DFT results

a-InGaZnO (In:Ga:Zn = 1:1:2), O atom (bonded to 3 In and 1 Ga; 3.63 Å from the defect) at interstitial H (charge +1; as a hydroxyl; nearest metals Ga at 2.5 Å, In at 2.7 Å, Zn at 2.7 Å, Zn at 2.7 Å and Zn at 2.9 Å)
functional: DFT (r2SCAN)
remark: such values missed their lab check; a learned potential made the glass
NQCC C_Q for ¹⁷O: -2.66 MHz
quadrupolar asymmetry parameter η_Q: 0.82

ordered ZnSe₀.₂₅S₀.₇₅ in #215, germanium at the selenium position (GeSe), an ordered alloy
functional: DD-RSH-CAM
remark: this charge state isn't settled
shortest Ge–S bond length, q = +4: 2.34 Å
off-center displacement of Ge (charge state +4): 1.88 Å
shortest Ge–Zn bond length, q = +1: 2.62 Å
off-center displacement of Ge (charge state +1): 0.00 Å
shortest Ge–Zn bond length, q = 0: 2.45 Å
off-center displacement of Ge (charge state 0): 0.03 Å

molybdenum monocarbide (MoC) in #187, iron diffusion by exchange with a vacancy, on C's site, paired with a vacancy of C
functional: PBEsol on r2SCAN geometries
remark: not checked against measurements; a lower path may be missing; activation energies built on it missed their lab check
barrier to migration parallel to the (001) plane: 2.62 eV
upper bound on the 3D migration barrier: 4.54 eV
highest saddle-point energy for solute jumps, relative to the most stable solute–vacancy pair: 2.46 eV

O vacancy near the interface of amorphous Al₂O₃ on single-layer MoS₂, 2.1 Å into the amorphous Al2O3 from interface 1, at a site bonded to 3 Al
functional: r2SCAN+rVV10
remark: one site in one model; one charge is only metastable; a nearby site is lower; a lower state of another sort isn't counted; includes a wider rearrangement of the stack; not converged with the cell's size; an unsure charge correction; a lower structure may be missing; the same calculation in HSE06 missed its lab check
ε(+2/+1) − E_VBM (monolayer MoS₂): 1.75 eV

cyclo-C(CH₂CH₃)(SiI)CHCHCHCH adsorbed on the Co/Si-terminated CoSi₂(110) surface
functional: RPBE//rev-vdW-DF2
remark: the same calculation in rev-vdW-DF2 missed its lab check
reaction energy of formation from gaseous CH₄, SiH₄, HI and H₂: 7.39 eV

reaction CH₃OH* → CH₃* + OH* on Rh(111) precovered with 1.3 acac per nm², 1.57 nm² cell, acac: acetylacetonate
functional: rev-vdW-DF2
remark: not checked against measurements
ΔE_r (each adsorbed species calculated separately): -0.11 eV

GaN in the flat-layer P6_3/mmc-type hexagonal structure (planarity imposed), with Ca on 16.7% and Nb on 8.33% of cation sites, stress-free, one quasi-random Ga36Ca8Nb4N48 cell
functional: r2SCAN+rVV10
volume/cation: 24.04 Å^3
ratio of lattice constants c/a: 1.341

zinc-blende gallium phosphide, zinc at the gallium position next to an interstitial hydrogen atom (Zn_Ga–Hᵢ), charge -1, spin 1/2, about Cs symmetry, nucleus: P with 4 Ga at 2.36 to 2.38 Å, 2.38 Å from the atom with the most spin, mean of 2 alike
functional: DD-PBE0 on HSE06 geometries
remark: this charge is never the stable one
local spin population from Voronoi analysis: 0.037 electrons

TiTaN2 in I41/amd, Pd on Ta's site, an ordered alloy
functional: PBEsol on r2SCAN geometries
remark: not checked against measurements
defect formation energy of dissolved Pd, chemical potentials fixed by bulk Pd and bulk Ta: 3.97 eV

hydroxylated α-Al2O3(0001), with 5.1 terminal OH and 5.1 bridging OH per nm², surface O atom (bonded to 3 Al; accepting an H bond from O; 2.4 Å below the adsorbate-free surface's top heavy atom) beside intact adsorbed MeOH, coverage 0.73 per nm²
functional: r2SCAN+rVV10
remark: a bond of the surface opens
d_min(O–Al): 1.77 Å
largest bonded O–Al distance: 1.90 Å
H···A hydrogen-bond length (accepted from O): 1.58 Å

wurtzite gallium nitride, arsenic at the nitrogen position next to boron at the gallium position (AsN–BGa), net spin 1 μB at charge +1 and 0 μB at charge 0
functional: HISS
remark: such values missed their lab check
spectral width of the emission at T = 0 K (e⁻ capture, initial q = +1): 0.54 eV

pre-reactive complex in the gas-phase reaction of MoF₅ with (CH₃)₂NNH₂ forming Mo(CH₃N(CH₃)NH)F₄ and HF, doublet
functional: ωB97X-D3(BJ)
entropy difference ΔS vs. free reactants (298 K, 1 bar): -191.3 J/(mol K)
net Hirshfeld charge on the first reactant moiety: -0.26 e
α minus β electron population on the first reactant's atoms: 0.99

a-InGaO (In:Ga = 1:2), In atom (bonded to 5 O; 3.60 Å from the defect) at an O vacancy holding one H (charge +1; as H on metal; the missing O was bonded to 3 Ga; nearest metals Ga at 1.7 Å, Ga at 1.9 Å, Ga at 2.2 Å, In at 3.2 Å and Ga at 3.7 Å)
functional: HSE06 on r2SCAN geometries
remark: such values missed their lab check, which had only other elements; a learned potential made the glass; includes a lasting rearrangement of the glass
C_Q (e²qQ/h) of ¹¹⁵In: 323 MHz

α-cristobalite SiO₂(101) with 4.9 Q³ silanols/nm², N atom (in C6H18N3V; bonded to 2 C and V; one of 3 alike) of the adsorbed product of the step O-H* + V(NMe2)4 → O-V(NMe2)3* + HNMe2, coverage 0.61 per nm²
functional: HSE06 ΔSCF on r2SCAN+rVV10 geometries
remark: its lab check passed, but had no case like this; the product may have lower forms
BE(N 1s) relative to E_vac of the surface prior to adsorption (single-line experimental calibration): 403.58 eV

hydroxylated (111) surface of bixbyite-type In₂O₃, bearing 3.4 bridging OH groups per square nanometre, reaction O-SnMe3* + H2O → O-SnMe2(OH)* + CH4 (co-reactant's ligand exchange; following O-H* + SnMe4 → O-SnMe3* + CH4; the grafted Sn is bonded to one O of the surface), 1.78 nm² cell
functional: ωB97M-V//r2SCAN+rVV10
remark: r2SCAN+rVV10 missed its lab check on barriers; a higher saddle may lie on the way; the barrier may be largely the molecule's release from another site
barrier height referenced to the adsorbed state: 1.65 eV
transition-state energy relative to the separated reactants: 0.64 eV
reverse barrier from the adsorbed products: 1.62 eV

bare Ir(111) slab, C atom (bonded to 2 H, N and C; one of 6 alike) of intact adsorbed Ta(NtBu)(NEt2)3, coverage 0.63 per nm²
functional: r2SCAN ΔSCF on r2SCAN+rVV10 geometries
remark: not checked against measurements
core-level C 1s binding-energy shift (relative to C bonded to 2 H, N and C in gaseous Ta(NtBu)(NEt2)3, a mean over 6 such atoms, after adding the adsorbate-free surface's work function): -0.40 eV
initial-state part of the C 1s shift (relative to C bonded to 2 H, N and C in gaseous Ta(NtBu)(NEt2)3, a mean over 6 such atoms, after adding the adsorbate-free surface's work function): 1.82 eV
final-state (screening) part of the C 1s shift (relative to C bonded to 2 H, N and C in gaseous Ta(NtBu)(NEt2)3, a mean over 6 such atoms, after adding the adsorbate-free surface's work function): -2.22 eV